Simulation summary

Formula & Case & Theory & Remark & Result \\
\hline
the reaction cyclo[CCHCHCHCHCH]* → CHCHCHCHCHC* on Si-terminated tetragonal MoSi2(112) & - & rev-vdW-DF2 & not checked against measurements & ΔE of reaction with adsorbates at infinite separation 0.72 eV \\
conversion of surface-bound cyclo[CCCH2CH2CHCHCH2CH] to cyclo[CCCH2CHCHCHCH2CH] by O adatoms, with OH* as co-product, on Rh(211) & - & rev-vdW-DF2 & not checked against measurements & ΔE of reaction with adsorbates at infinite separation -0.20 eV \\
a-Al2O3 slab with 7.2 surface OH per nm² & reaction [C4H9O3P]H* + Mo(NtBu)2(NMe2)2 → [C4H9O3P]Mo(NtBu)2(NMe2)* + HNMe2 (Mo(NtBu)2(NMe2)2 = bis(tert-butylimido)bis(dimethylamido)molybdenum) at a full inhibitor layer of butylphosphonic acid (bound by BuPO3H2 + OH* → PC4H10O3* + H2O; 5.4 per nm²), 1.11 nm² cell & ωB97M-V//r²SCAN+rVV10 & not checked against measurements; a chelated product may be lower; one patch of a glass that a learned potential made; the reference layer relaxed to a lower form; the slab has a lower form & reaction energy from the separated reactants to the adsorbed products -0.35 eV; ΔE, separated reactants → separated products -0.01 eV \\
bond cleavage in Mo(NH3)Cl3* yielding Mo(NH3)Cl2* and Cl* on the Mo/N-terminated (001) facet of β-phase Mo2N & - & optB88-vdW//rev-vdW-DF2 & this method puts whole depositions too far uphill & ΔE of reaction with adsorbates at infinite separation -0.23 eV \\
step in which adsorbed CH3CH2C(O)CHCHCCHCH and adsorbed O react to give adsorbed CH3CH2C(O)CCHCCHCH and adsorbed OH on Mo(110) & - & r²SCAN+rVV10//rev-vdW-DF2 & not checked against measurements & ΔE of reaction with adsorbates at infinite separation 0.55 eV \\
hydroxylated (101) face of α-cristobalite (SiO2) bearing 4.9 Q³ silanols per nm² & etch step (*O)3TiF + HF(g) + H2O(g) → (*O)2TiF2···*OH + H2O(g) (HF adding across the Ti-O back bond, with H2O as the proton's relay; Ti in place of the reacting Si atom), 1.63 nm² cell & HSE06-D3(BJ)//r²SCAN+rVV10 with a ωB97M-V cluster correction & not checked against measurements & E(separated products) − E(separated reactants) -0.61 eV; ΔE (separated reactants → adsorbed products) -1.36 eV \\
SiICH3(ads) → SiCH3(ads) + I(ads) on Si-terminated Mo3Si(110) & - & RPBE//rev-vdW-DF2 & not checked against measurements & ΔE of reaction with adsorbates at infinite separation -0.21 eV \\
decomposition CH3CHO* → CH3CO* + H* over Ni-terminated δ-Ni2Si(100), indexed with b < a < c & - & optB88-vdW//rev-vdW-DF2 & not checked against measurements & ΔE of reaction with adsorbates at infinite separation -0.14 eV \\